First-principles data

Calculations on Li3CeY2Te6 (space group C2/m) with r2SCAN+rVV10 yield an electron DOS mass mde of 0.80 mₑ, a conduction-band effective DOS at 300 K of 1.8e+19 cm^-3, a separation between the lowest conduction band and the next one of the same spin of 0.15 eV, an energy offset to the CBM of the other spin channel of 0.06 eV, a m*_DOS,h of 21 mₑ and a VB effective density of states at 300 K of 2.5e+21 cm^-3.
With r2SCAN+rVV10, we obtain for CeSeBr (space group P2_1/c) a me* of 37.00 mₑ.
Calculations on SrMoO2N (space group P4/mmm) with r2SCAN yield a shear elastic modulus of 121 GPa, a Young's modulus E of 305 GPa, a lateral contraction ratio ν of 0.26, a density ρ of 6.12 g cm⁻³, a B of 211 GPa and a universal elastic anisotropy index of 0.19.
Calculations on Sr2CaLaPt (space group P4/mmm) with r2SCAN yield a nearest-neighbour bond length d(La–Pt) of 2.81 Å, a nearest-neighbour bond length d(Sr–Pt) of 3.05 Å and a nearest-neighbour bond length d(Sr–Ca) of 4.15 Å.
Calculations on SrRu4Ge6 (space group I-42m) with r2SCAN yield an intraband plasma frequency of 0.94 eV, an rms band velocity at the Fermi level of 1.59 ×10⁵ m/s, a ρ·λ of 96.7 ×10⁻¹⁶ Ω m², a minimum unscreened plasma frequency of 0.86 eV, a max. plasma freq. of 1.09 eV and a resistivity–mean free path product along the best axis of 75.2 ×10⁻¹⁶ Ω m².
Calculations on Li3Mn2FeO6 (space group C2/m) with HSE06 yield a calculated min. direct gap of 2.01 eV.
Calculations on Sc6HfS8 (space group Fm-3m) with r2SCAN yield a Fermi-level density of states g(EF) in the presence of SOC of 0.48 per eV per atom and a cohesion energy calculated with SO coupling of 5.66 eV per atom.
Calculations on Y2AgAu (space group P4/mmm) with r2SCAN yield a ρλ along the worst axis of 13.8 ×10⁻¹⁶ Ω m².
Calculations on Na2AgPuI6 (space group R3) with r2SCAN+U yield a spin splitting between the valence band edges of 0.26 eV and an E_CBM(opposite spin) − E_CBM of 1.71 eV.
With HSE06, we obtain for Tl3FeCl5 (space group I422) a largest absolute integrated magnetization in any Fe atomic sphere of 3.48 μB.
Calculations on Tl4CePu3S8 (space group R-3m) with r2SCAN+rVV10 yield a net magnetization of 1.00 μ_B/atom.
With r2SCAN+U, we obtain for MnVO(PO4) (space group P-1) a calculated band-gap energy of 1.55 eV.
With r2SCAN, we obtain for HoPdAs (space group Pnma) a CIE L* of 74, a colour parameter a* of -1, a b* value of 3 and a C* of 3.
Calculations on Ba3SrAu3 (space group P2_1/m) with r2SCAN yield a Vzz at the Sr nucleus of -0.43 ×10²¹ V/m², an asymmetry parameter η of the Sr EFG tensor of 0.80, a magnitude of the Sr quadrupole coupling constant of 3.17 MHz and a max. NQR freq. (Sr) of 0.500 MHz.
With r2SCAN, we obtain for Nd2Cu2O2SeS (space group P4mm) an effective mass of holes in the a–b plane of 0.80 mₑ and a hole mass parallel to the c-axis of 4.6 mₑ.
With r2SCAN+U, we obtain for CoPdIrO6 (space group P-31c) a N(EF) of 0.090 per eV per atom.
With r2SCAN, we obtain for La4RhPt (space group P2_1/m) a La 5d projected DOS at the Fermi level (states/eV per La atom) of 1.08, a La 4f projected DOS at the Fermi level (states/eV per La atom) of 0.11, a Rh 4d projected DOS at the Fermi level (states/eV per Rh atom) of 0.25 and a Pt 5d projected DOS at the Fermi level (states/eV per Pt atom) of 0.14.
With r2SCAN shifted to the HSE06 gap, we obtain for SrNpN3 (space group C2/m) a RI (long-wavelength limit) of 3.25, an ε_inf of 10.6, a n(589 nm) of 3.31, an optical birefringence (λ → ∞) of 0.709, an optical birefringence at 589 nm of 0.241 and a direct-transition absorption onset at α = 1 × 10⁴ cm⁻¹ of 1.39 eV.
Calculations on Ti3Ru2Pd (space group P4/mmm) with r2SCAN (remark: metallic, and in good metals electrons carry most of the heat) yield a Pugh's ratio B/G of 3.06, a longitudinal wave speed cL of 5.87 km/s, a shear sound velocity of 2.80 km/s, a Debye sound velocity vD of 3.15 km/s, a ΘD of 382 K and a minimal lattice thermal conductivity (k_min) of 1.1 W/(m K).
Calculations on GaCmO3 (space group Pnma) with r2SCAN yield a volume of 11.5 Å3/atom.
With r2SCAN, we obtain for InGa2Sn4 (space group Cmmm) a ρλ along the worst axis of 12.0 ×10⁻¹⁶ Ω m².
With r2SCAN, we obtain for Mg2Ag9In (space group P4/mmm) a ρλ along the worst axis of 13.3 ×10⁻¹⁶ Ω m².
With r2SCAN+rVV10, we obtain for K2Mg3SiAs4 (space group C222) a hull distance of 10 meV/atom, a cohesive energy per atom of 3.11 eV per atom and a density ρ of 3.12 g cm⁻³.
Calculations on CsNiAsF6 (space group C2) with r2SCAN+U yield a net magnetization of 0.22 μ_B/atom.